As3Se2S [P-3m1]
functional: DFT-PBE
remark: doubtful
density of states within about 0.2 eV of the Fermi energy: 0.571 states/eV per atom

WMoN2 [Pmm2], -0.75% uniaxial strain along [100]
functional: r2SCAN+SOC
density of states within about 0.2 eV of the Fermi energy: 0.513 states/eV per atom
mean magnitude of the group velocity on the Fermi surface: 5.382 10⁵ m/s

SnZrWSe6 [P3m1, no. 156], at p = 4 GPa
functional: SCAN
density of states within about 0.2 eV of the Fermi energy: 0.210 states/eV per atom

Ti5RuAlC3 [R3m], +2% uniaxial strain along [0001]
functional: DFT (r2SCAN)
density of states within about 0.2 eV of the Fermi energy: 0.439 states/eV per atom
strain energy E_s: 4.738 meV per atom
uniaxial stress (+ tensile, − compressive): 5.937 GPa

GeAlAsSe [P4/mmm]
functional: DFT (r2SCAN)
density of states within about 0.2 eV of the Fermi energy: 0.176 states/eV per atom
mean magnitude of the group velocity on the Fermi surface: 10.21 10⁵ m/s

Ge2V2Te5 [P-3m1], +4.5% shear strain between [1-100] and [11-20]
functional: DFT (LDA)
density of states within about 0.2 eV of the Fermi energy: 0.855 states/eV per atom
spin polarization ratio near the Fermi energy: 94.75 %
maximum spin magnetic moment on a single atom: 2.546 μB

rutile WO2, +2.4% (001) biaxial strain
functional: DFT-PBE
remark: doubtful
density of states within about 0.2 eV of the Fermi energy: 0.230 states/eV per atom

Au2NiSn [F-43m, no. 216]
functional: PW91
density of states within about 0.2 eV of the Fermi energy: 0.534 states/eV per atom
mean magnitude of the group velocity on the Fermi surface: 6.490 10⁵ m/s

W2NiCuAl4 [P4/mmm]
functional: DFT-PBEsol
density of states within about 0.2 eV of the Fermi energy: 0.828 states/eV per atom

CuInNCl [R3m, no. 160]
functional: LAK
remark: doubtful
density of states within about 0.2 eV of the Fermi energy: 0.051 states/eV per atom

TaWCrC [P-3m1, no. 164], uniaxial [0001] strain of -1.2%
functional: DFT-PBEsol
density of states within about 0.2 eV of the Fermi energy: 0.774 states/eV per atom

Pd2GeAl [C222, no. 21]
functional: LAK
density of states within about 0.2 eV of the Fermi energy: 0.421 states/eV per atom
mean magnitude of the group velocity on the Fermi surface: 6.303 10⁵ m/s

CoNiSi2 [Pmc2_1, no. 26], -1.5% (010) biaxial strain
functional: DFT-PBE
density of states within about 0.2 eV of the Fermi energy: 0.330 states/eV per atom
strain energy E_s: 5.543 meV per atom
mean in-plane stress σ_∥ (positive = tensile): -5.001 GPa

RuMoN2 [R-3m, no. 166]
functional: DFT (r2SCAN)
density of states within about 0.2 eV of the Fermi energy: 0.733 states/eV per atom
mean magnitude of the group velocity on the Fermi surface: 4.440 10⁵ m/s

ordered Hf0.25Zr0.75C [Pm-3m, no. 221], -2.4% (110) biaxial strain
functional: RPBE
density of states within about 0.2 eV of the Fermi energy: 0.141 states/eV per atom

Mg2PtAg [P4/mmm, no. 123], +5.4% [100]/[001] shear strain
functional: WC
density of states within about 0.2 eV of the Fermi energy: 0.331 states/eV per atom
mean magnitude of the group velocity on the Fermi surface: 7.892 10⁵ m/s